Zn on Al's site in AlSb in F-43m was studied in DFT-HSE06, where its distance from the Zn atom to its nearest neighbour, Sb (charge 0) equals 2.62 Å, its displacement of the Zn atom from the lattice site (charge 0) equals 0.01 Å, its distance from the Zn atom to its nearest neighbour, Sb (charge -1) equals 2.63 Å and its displacement of the Zn atom from the lattice site (charge -1) equals 0.01 Å.